Calculated properties

ordered Hf0.5Zr0.5O2 (Pc, No. 7), W–La complex (W_Hf–La_Zr), polar orthorhombic phase, Hf and Zr in alternate (001) planes, charge +1, atom: W with 7 O at 1.84 to 2.28 Å, part of the defect / r2SCAN ΔSCF (remark: such values missed their lab check, which had only other elements) / core-level W 4f binding-energy shift (relative to W on Hf's site at charge +2) -0.23 eV / initial-state part of the W 4f shift (relative to W on Hf's site at charge +2) -0.26 eV / final-state (screening) part of the W 4f shift (relative to W on Hf's site at charge +2) 0.03 eV
ordered ZnSe0.25S0.75 (P-43m, No. 215), Li interstitial (Li_i), an ordered alloy / r2SCAN with HSE06 band edges (remark: a lower state may be missing) / highest stable charge 1 e / lowest stable charge 0.00 e
reaction Rh(C2H4)2(Cp)* + H* → Rh(C2H4)2* + CpH* on Rh(211) precovered with 11.2 H per nm², 1.78 nm² cell / optB88-vdW//rev-vdW-DF2 (remark: the same calculation in rev-vdW-DF2 missed its lab check on clean surfaces' barriers; only an estimate, as no saddle converged; the clean surface's cell may differ in width; the clean surface's value is doubtful; it binds differently on the clean surface) / energy of the transition state less that on the clean surface, both relative to the gas 0.85 eV
Mg-doped InAlP2 (P-4m2, 1.4×10²¹ cm⁻³, 12.5% of In sites substituted), ordered alloy, periodic array of neutral dopants, at the undoped r2SCAN lattice, no spin-orbit coupling / TASK on r2SCAN geometries (remark: not checked against measurements) / shift of the valence band edge on doping (aligned at the host's cores) 0.059 eV / spectral weight kept by the valence band edge 97 % / share of the valence band edge on Mg 0.6 % / shift of the conduction band edge on doping (aligned at the host's cores) 0.113 eV / spectral weight kept by the conduction band edge 99 % / share of the conduction band edge on Mg 0.8 %
wurtzite GaN (P6_3mc, No. 186), vacancy–Si complex (V_Ga–Si_Ga), net spin 2 μB at charge 0 and 1 μB at charge -1 / DFT-r2SCAN (remark: the spin is unsure) / mass-weighted displacement ΔQ between the charge states (0/-1) 1.30 amu^½ Å / largest displacement of an atom between the charge states (0/-1) 0.08 Å
Al2Cu (I4/mcm, No. 140), Os-for-Cu substitution (Os_Cu) / DFT-r2SCAN / Bader charge of Os -4.73 e / magnetic moment of Os 0 μB / relaxation volume 5.1 Å³ / shortest Os-Cu distance 2.51 Å / shortest Os-Al distance 2.54 Å
Al-site Hf near the a-HfO2/a-Al2O3 interface, 1.1 Å into the amorphous Al2O3 from interface 1, at a site bonded to 5 O / DFT-r2SCAN (remark: one site in one model; not converged with the cell's size; the same calculation in HSE06 missed its lab check) / effective correlation energy U (charge 0) -0.59 eV
amorphous HfO2 surface with 6.7 OH groups per square nanometer, reaction O-H* + AlMe2Cl → O-AlMeCl* + CH4 (first ligand exchange), 1.19 nm² cell / RPBE//r2SCAN+rVV10 (remark: not checked against measurements; one patch of a glass that a learned potential made) / reaction energy (from the separated reactants to the separated products, at the best site found) -2.57 eV
breakdown of WO(C2H4)Cl3 already adsorbed on tungsten (110) into WOCl3* and C2H4* / harmonic transition-state theory on rev-vdW-DF2 (remark: this method missed its lab check on barriers; only an estimate, as no saddle converged) / log10 of the forward rate constant in s⁻¹ (200 °C) 3.9 / log10 of the forward rate constant in s⁻¹ (300 °C) 5.6 / log10 of the forward rate constant in s⁻¹ (400 °C) 6.7 / log10 of the backward rate constant in s⁻¹ (300 °C, per site at unit coverages) -1.8
CH2CH2OH adsorbed on Ru(0001) precovered with 0.6 cymene per nm², 1.59 nm² cell, cymene: p-cymene / RPBE//rev-vdW-DF2 (remark: the same calculation in rev-vdW-DF2 missed its lab check on clean surfaces) / formation energy (against CH4(g), H2O(g) and H2(g)) 2.63 eV
ZrO2 in the tetragonal P42/nmc structure with La replacing 6.25% of the cations and Cl replacing 3.12% of the anions, stress-free, one quasi-random Zr30La2O62Cl2 cell / r2SCAN+rVV10 (remark: the tetragonal cell is distorted, and is tetragonal only on average) / volume per cation site 35.35 Å³
gas-phase dissociative ionization e⁻ + InMe3(NHMe2) → InMe2(NHMe2) + CH3⁺ + 2 e⁻ / CCSD(T)//ωB97X-D3(BJ) (remark: not checked against measurements) / thermochemical threshold energy at 0 K 12.67 eV
amorphous In-Ga-Zn oxide (In:Ga:Zn = 2:3:1), O atom (bonded to 1 In, 2 Ga and 1 Zn; 3.01 Å from the defect) at an O vacancy (charge 0; the missing O was bonded to 2 In and 1 Ga; nearest metals Ga at 1.5 Å, In at 1.7 Å, In at 2.5 Å, Ga at 2.8 Å and Zn at 3.1 Å) / HSE06 on r2SCAN geometries (remark: such values missed their lab check; a learned potential made the glass) / quadrupole coupling C_Q of ¹⁷O -2.66 MHz
bare AlN(10-10), ordered monolayer of the sulfonic acid C4H10O3S (R-SO3H → RSO3* + H*, R = butyl, H* on a surface anion) / r2SCAN+rVV10 on rev-vdW-DF2 geometries (remark: this kind of calculation missed its lab check) / packing density with the lowest energy per molecule (out of 2.59, 3.24 and 4.32) 3.24 molecules/nm²
the reaction SiH2Cl2* → SiH2Cl* + Cl* on Si-terminated tetragonal WSi2(112) precovered with 14.5 Si per nm², 1.24 nm² cell / harmonic transition-state theory on rev-vdW-DF2 (remark: this method missed its lab check on clean surfaces' barriers; the surface itself rearranges; the layer rearranges into a lower form than its reference; an adsorbed state may be short-lived; the search may have missed a lower arrangement of the layer) / log10 of the forward rate constant in s⁻¹ (200 °C) 6.0 / log10 of the forward rate constant in s⁻¹ (300 °C) 7.0 / log10 of the forward rate constant in s⁻¹ (400 °C) 7.8
In-Ga-Zn oxide (amorphous, 1:1:2 metal atomic ratio), O atom (bonded to 1 In, 1 Ga and 2 Zn at 1.85 to 2.23 Å), defect-free, quenched sample 7 / HSE06 on r2SCAN geometries (remark: such values missed their lab check; a learned potential made the glass) / quadrupole coupling C_Q of ¹⁷O -3.29 MHz